hexagonal Mn3Ge in P63/mmc, +2.4% biaxial strain in the (0001) plane
functional: PBEsol
volume: 11.9 Å³ per atom

ZnCN2 in R-3m, no. 166
functional: OFR2
remark: doubtful
hole mass (harmonic mean over directions): 0.879 m_e

HfMoGe in Pnma, no. 62, (010) in-plane biaxial strain of +1%
functional: BLYP
volume: 18.2 Å³ per atom

HfZr3Se6Te2 in P3m1
functional: r2SCAN+D3(BJ)
lowest optical phonon at the zone centre (negative if imaginary): 15.65 cm⁻¹

rock-salt PbSe in Fm-3m
functional: M11
calculated smallest direct gap: 4.824 eV
experiment: smallest direct gap = 0.29 eV (rocksalt, 300 K)

LiIrBi2O6 in R3, no. 146
functional: HSE06
calculated band gap: 0.00 eV

Ta4CuAu2 in Cmmm, on the lattice of Ta4CuNi2
functional: EAM (force field)
lowest optical phonon at the zone centre (negative if imaginary): 56.24 cm⁻¹

Nb2W2RuC5 in P3m1, no. 156
functional: PET-OMat-S (machine-learned potential)
shear modulus (Hill average): 169.4 GPa
Young's modulus (Hill average): 430.4 GPa
elastic constant C11: 523.9 GPa
elastic constant C12: 196.5 GPa
elastic constant C13: 158.8 GPa
elastic constant C33: 751.1 GPa

Ga2Al2As3Sb in C2, no. 5, (001) in-plane biaxial strain of -1%
functional: optB86b-vdW
energy relative to the unstrained cell: 1.866 meV/atom
mean in-plane stress, positive in tension: -1.197 GPa

PbSn2ZnSe3S in Cm
functional: HSE06
calculated band gap: 1.28 eV

AgTlGeF6 in P312, -1.5% biaxial strain in the (0001) plane
functional: HSE06
calculated smallest direct gap: 5.043 eV

CaZrPbO5 in P-1, no. 2
functional: r2SCAN+rVV10
volume: 14.0 Å³ per atom